Q: What does HSE06 give for rhombohedral K3PdRh3O8 in R-3m?
A: The theoretical smallest direct band-gap energy E_g,dir is 2.02 eV and the theoretical electronic band gap E_g with SOC included is 1.96 eV.

Task: estimate the r²SCAN+rVV10 result for C14H12Br2CoO6 in C2/c.
Answer: formation energy from the elements -0.36 eV/atom

Task: estimate the r2SCAN result for CoRuSe4 in P21/c.
Answer: ρλ along the worst axis 109 ×10⁻¹⁶ Ω m² and transport spin polarization 96 %

Task: estimate the r²SCAN+rVV10 shifted to the HSE06 gap result for orthorhombic CuInHfTe2Se in Cmcm.
Answer: static index of refraction (electronic only) 4.25, ε_∞ 18.0, n at 589 nm 4.83, optical birefringence (λ → ∞) 0.462, birefringence value (Δn) at λ = 589 nm 0.230 and direct absorption edge (α = 1 μm⁻¹) 0.73 eV

Q: What does r2SCAN give for LuCd2 in P6/mmm?
A: The formation energy from the elements is -0.29 eV/atom.

Task: estimate the r2SCAN result for tetragonal ScFeCoB2 in I-4m2.
Answer: shear modulus G 115 GPa, tensile modulus 292 GPa, Poisson's ratio (μ) 0.27, ρ_calc 5.86 g/cm³, inverse volume compressibility 211 GPa and universal elastic anisotropy (A_U) 1.5

Task: estimate the r²SCAN shifted to the HSE06 gap result for AgBSe2 in P21.
Answer: index of refraction at 5° to the a-axis for a wavelength of 589 nm 2.46, n_b(589 nm) 3.33 and refractive index approximately perpendicular to (001) at a wavelength of 589 nm 3.37

Task: estimate the r²SCAN+U result for rhombohedral KU(BO3)2 in R-3.
Answer: Bader volume averaged over K sites 19.9 Å3, Bader volume averaged over U sites 15.5 Å3, Bader volume averaged over B sites 1.7 Å3 and Bader volume averaged over O sites 16.9 Å3

Task: estimate the r2SCAN result for monoclinic La2Te4O11 in C2/c.
Answer: stiffness matrix element C46 -8.3 GPa

Task: estimate the r²SCAN+rVV10 shifted to the HSE06 gap result for triclinic C11H19N4O4P in P-1.
Answer: direct absorption edge (α = 1 μm⁻¹) 5.28 eV, theoretical E_onset − E_g 0.02 eV, direct absorption edge (α = 10 μm⁻¹) 5.57 eV, absorption coefficient at 589 nm from direct transitions 0.00 per μm and ideal solar cell efficiency for a 0.5 μm thick absorber with direct absorption only 0.0 %

Q: What does r2SCAN give for Ti4Ni3Ru in P4/mmm?
A: The bulk modulus is 182 GPa.

Q: What does r2SCAN give for tetragonal SrMg4Ge2 in P42/mnm?
A: The density of states at the Fermi level is 0.33 per eV per atom.

Task: estimate the r2SCAN result for orthorhombic La2Zn2Sn3 in Cmcm.
Answer: density of states at the Fermi level with spin-orbit coupling 0.22 per eV per atom

Q: What does r2SCAN give for NaAc2OsO6 in P21/c?
A: The maximum local spin magnetic moment μ_spin within a sphere is 1.37 Bohr magnetons and the altermagnetic stabilisation energy, min E_other − min E_AM is -0.8 meV per magnetic atom.

Q: What does r²SCAN+U+rVV10 give for triclinic NaTlCo2Cl8 in P-1?
A: The spacing between the uppermost valence band and the next one of like spin is 0.04 eV.

Task: estimate the r2SCAN result for Ti2Ta8Ru in C2/m.
Answer: formation energy from the elements -0.08 eV/atom

Task: estimate the r2SCAN result for tetragonal Ba2Bi2O5 in P4/mmm.
Answer: electric field gradient V_zz at Bi -21.3 ×10²¹ V/m², EFG asymmetry (Bi) 0.00, Bi NQCC (absolute value) 218 MHz and highest zero-field quadrupole resonance frequency of the Bi nuclei 36.3 MHz

Q: What does r2SCAN give for ZnRh2O4 in Fd-3m?
A: The formation energy from the elements is -1.15 eV/atom.

Task: estimate the r2SCAN result for CaPdSb in P-6m2.
Answer: unscreened Drude ħω_p 5.06 eV, lowest principal unscreened plasma frequency 4.53 eV, position of the lowest plasmon resonance 1.67 eV, width of the transparency window above the plasmon 0.22 eV, solar energy absorption of an opaque layer 45 % and visible light transmission (VLT) through a 10 nm film 31 %

Q: What does r2SCAN give for tetragonal SrZn2GaGe in I4mm?
A: The stiffness matrix element C11 is 124 GPa, the stiffness matrix element C12 is 27.0 GPa, the stiffness matrix element C13 is 35.5 GPa, the stiffness matrix element C33 is 124 GPa, the stiffness matrix element C44 is 54.1 GPa and the stiffness matrix element C66 is 37.9 GPa.

Q: What does HSE06 give for monoclinic SrAg2PdF6 in P21/c?
A: The theoretical energy band gap is 3.14 eV.

Q: What does r2SCAN give for tetragonal Ba2Au4Ga3Si in P-4m2?
A: The position of the reflectivity dip is 670 nm and the reflectivity at the dip wavelength is 61 %.

Q: What does r2SCAN give for orthorhombic La3Al4 in Immm?
A: The density of states at the Fermi level is 0.61 per eV per atom.

Q: What does r2SCAN give for hexagonal Sc2AsSe in P63/mmc?
A: The As NQCC (absolute value) is 11.9 MHz, the highest zero-field quadrupole resonance frequency of the As nuclei is 5.95 MHz, the electric field gradient V_zz at Se is 0.77 ×10²¹ V/m² and the EFG asymmetry (Se) is 0.00.

Task: estimate the r2SCAN result for Ba3Au2Ga4 in C2/m.
Answer: position of the reflectivity dip 460 nm and reflectivity at the dip wavelength 34 %

Q: What does r²SCAN+U give for monoclinic Na2V(CO3)(PO4) in P21?
A: The μ_0M is 0.16 T.

Q: What does r²SCAN+rVV10 shifted to the HSE06 gap give for K2GaAlTe4 in I-4?
A: The theoretical E_onset − E_g is 0.29 eV, the direct absorption edge (α = 10 μm⁻¹) is 3.04 eV, the absorption coefficient at 589 nm from direct transitions is 0.00 per μm and the ideal solar cell efficiency for a 0.5 μm thick absorber with direct absorption only is 8.8 %.

Task: estimate the r2SCAN result for tetragonal Pd5SnSb in P4/mmm.
Answer: N_4d(E_F) of Pd in states/(eV·Pd atom) 0.27, N_5s(E_F) of Sn in states/(eV·Sn atom) 0.032, N_5p(E_F) of Sn in states/(eV·Sn atom) 0.56, N_5s(E_F) of Sb in states/(eV·Sb atom) 0.092 and N_5p(E_F) of Sb in states/(eV·Sb atom) 0.34

Task: estimate the r2SCAN result for monoclinic Pt8Zn2Si in C2/m.
Answer: bare plasma frequency ω_pl 4.21 eV, RMS Fermi velocity 4.36 ×10⁵ m/s, electrical resistivity times electron MFP 13.1 ×10⁻¹⁶ Ω m², ħω_p,min 3.53 eV, maximum plasma frequency 4.57 eV and product of bulk resistivity and mean free path (ρ_0λ) along the optimal axis 11.1 ×10⁻¹⁶ Ω m²

Task: estimate the r2SCAN result for orthorhombic BaCu2S3 in Immm.
Answer: width of the hyperbolic region 0.69 eV and avg. Im ε_inter for λ from 800 to 2500 nm 8.3

Task: estimate the r2SCAN result for LaYPtCu in Amm2.
Answer: n(Pt 5d) per atom summed over filled states 9.0, band center ε_5d − E_F of occupied Pt states -3.51 eV, n(Cu 3d) per atom summed over filled states 9.7 and band center ε_3d − E_F of occupied Cu states -3.26 eV

Q: What does r2SCAN give for Ca6HfS8 in Fm-3m?
A: The energy separation ΔE to the next valence band is 0.00 eV.